rocksalt zirconium carbide
functional: DFT-PBEsol
formation energy per atom: -0.95 eV atom⁻¹
experimental value: formation enthalpy = -202 kJ/mol (cubic, 298 K)

VCr2O3F3 (Pmn21)
functional: PBE+U
formation energy per atom: -2.67 eV atom⁻¹

ordered Al<sub>0.25</sub>Ga<sub>0.75</sub>P (Cm, monoclinic)
functional: PET-OMAD-S (machine-learned potential)
formation energy per atom: -0.44 eV atom⁻¹

NbPt<sub>3</sub>Se<sub>8</sub> (P2/m, monoclinic)
functional: DFT (LDA)
remark: doubtful: it includes the strain energy of another functional's geometry
formation energy per atom: -0.43 eV atom⁻¹

Cd<sub>2</sub>Mg<sub>2</sub>ZnTe<sub>5</sub> (R3m, rhombohedral)
functional: SevenNet-0 (machine-learned potential)
formation energy per atom: -0.65 eV atom⁻¹

ZnIn<sub>2</sub>P<sub>2</sub>Cl<sub>2</sub> (R3m, rhombohedral)
functional: DFT (LDA)
formation energy per atom: -0.36 eV atom⁻¹

HfSnO<sub>4</sub> (P-4m2, tetragonal)
functional: DFT-PBE
formation energy per atom: -2.46 eV atom⁻¹

TiMoSe<sub>4</sub> (P-6m2, hexagonal)
functional: rev-vdW-DF2
formation energy per atom: -0.84 eV atom⁻¹

Hf<sub>2</sub>Y (R-3m, rhombohedral)
functional: DFT-PBEsol
formation energy per atom: 0.12 eV atom⁻¹

Tl<sub>2</sub>Ga<sub>2</sub>SSe<sub>3</sub> (P3m1, trigonal)
functional: PBE+D3(BJ)
formation energy per atom: -0.32 eV atom⁻¹

GeTiO<sub>4</sub> (F-43m, cubic)
functional: DFT-r2SCAN
remark: doubtful: it includes the strain energy of another functional's geometry
formation energy per atom: -2.44 eV atom⁻¹

Hg<sub>7</sub>S<sub>6</sub>Se (Imm2, orthorhombic)
functional: DFT-PBEsol
formation energy per atom: -0.18 eV atom⁻¹

CdSnO<sub>2</sub> (P4mm, tetragonal)
functional: PBE+D3(BJ)
formation energy per atom: -0.99 eV atom⁻¹

NbSnSSe<sub>3</sub> (P3m1, trigonal)
functional: r2SCAN+rVV10
formation energy per atom: -0.58 eV atom⁻¹

TiSn<sub>2</sub>GeO<sub>8</sub> (P-1, triclinic)
functional: MS2
remark: doubtful: it includes the strain energy of another functional's geometry
formation energy per atom: -2.08 eV atom⁻¹

Pb<sub>3</sub>HfSn<sub>2</sub>O<sub>9</sub> (Cmmm, orthorhombic)
functional: DFT-r2SCAN
formation energy per atom: -2.01 eV atom⁻¹